Tl3SO4F (P-43m) was studied in PBEsol, where its formation energy equals -1.4 eV atom⁻¹.
TaWPt6 (P-6m2) was studied in PBEsol, where its formation energy equals -0.5 eV atom⁻¹.
Within AM05, BaPt2As2 (I4/mmm) is found to have a formation energy of -0.7 eV atom⁻¹.
Cs2LaBiTe4 (P2/m) was studied in SG4 (remark: doubtful: it includes the strain energy of another functional's geometry), where its formation energy equals -1.0 eV atom⁻¹.
CuInPbTe3Se (P1) was studied in PBEsol, where its formation energy equals -0.1 eV atom⁻¹.
Within PBEsol, Ba3SrTaNbS9 (P3m1) is found to have a formation energy of -1.6 eV atom⁻¹.
Within r2SCAN, In2C3N6 (C2/m) is found to have a formation energy of 0.1 eV atom⁻¹.
VAuAl (P63/mmc) was studied in RPA@PBEsol (remark: not the ground state; doubtful: it includes the strain energy of another functional's geometry), where its formation energy equals -0.3 eV atom⁻¹.